Calculated properties

At the PBE-D3(BJ) level, ATO-type SiO2 at 310 K and 8 bar shows an energy above the quartz form of 8.5 kJ/mol per T.